According to PBE+D3(BJ), a sheet of SnZnSe2 [R3m] (2 layers) has a cleavage energy Ecl of 0.40 J m⁻².

At the PET-OMat-S+D3(BJ) (machine-learned potential) level, a two-dimensional (2D) nanosheet of 6H-cadmium iodide [#164] (number of layers: 2) shows a cleavage energy Ecl of 0.22 J m⁻².

According to MACE-MPA-0+D3(BJ) (machine-learned potential), a two-dimensional (2D) nanosheet of ordered Hf₀.₅Zr₀.₂₅Ti₀.₂₅S₂ [#12] (number of layers: 2) has a cleavage energy Ecl of 0.40 J m⁻².

At the PET-OMAD-S+D3(BJ) (machine-learned potential) level, a sheet of BiSbSeTe2 [P2/m] (2 layers) shows a cleavage energy Ecl of 0.70 J m⁻².